a-InGaZnO4, O atom (bonded to 1 In, 1 Ga and 1 Zn; 3.15 Å from the defect) at an O vacancy (charge +2; the missing O was bonded to 2 Ga and 1 Zn; nearest metals Ga at 2.3 Å, Zn at 2.4 Å, Ga at 2.4 Å, Ga at 3.1 Å and In at 3.5 Å); r2SCAN meta-GGA (remark: such values missed their lab check; a learned potential made the glass); C_Q(¹⁷O): 4.39 MHz; asymmetry parameter of the nuclear quadrupole interaction: 0.45
amorphous In-Ga-Zn oxide (In:Ga:Zn = 1:3:2), O atom (bonded to 1 Ga and 2 Zn; 2.90 Å from the defect) at interstitial H (charge -1; as H on metal; nearest metals Ga at 1.6 Å, Zn at 1.8 Å, Ga at 3.0 Å, Ga at 3.3 Å and Zn at 3.4 Å); HSE06 on r2SCAN geometries (remark: such values missed their lab check; a learned potential made the glass; usually not the lowest form at this charge); C_Q(¹⁷O): 5.80 MHz
amorphous phase of In-Ga-Zn-O with 2:1:1 cation stoichiometry, O atom (neighbours Ga at 1.82 Å (which has 4 O), Zn at 1.88 Å (4 O), Zn at 2.01 Å (4 O), Ga at 2.22 Å (5 O); 3.53 Å from the defect) at an O vacancy (charge +2; the missing O was bonded to 2 In and 2 Zn; nearest metals Zn at 1.8 Å, Zn at 2.1 Å, In at 2.3 Å, In at 2.7 Å and Ga at 3.3 Å); HSE06 on r2SCAN geometries (remark: such values missed their lab check; a learned potential made the glass; includes a lasting rearrangement of the glass; the sign means little, as η is near 1); C_Q(¹⁷O): -2.36 MHz; asymmetry parameter of the nuclear quadrupole interaction: 0.98
amorphous phase of In-Ga-Zn-O with 2:2:1 cation stoichiometry, O atom (bonded to 1 In, 1 Ga and 2 Zn; 3.01 Å from the defect) at interstitial H (charge -1; as H on metal; nearest metals Zn at 1.6 Å, In at 1.9 Å, In at 3.0 Å, Zn at 3.3 Å and Zn at 3.3 Å); r2SCAN meta-GGA (remark: such values missed their lab check; a learned potential made the glass; usually not the lowest form at this charge; includes a lasting rearrangement of the glass); C_Q(¹⁷O): 2.82 MHz; asymmetry parameter of the nuclear quadrupole interaction: 0.44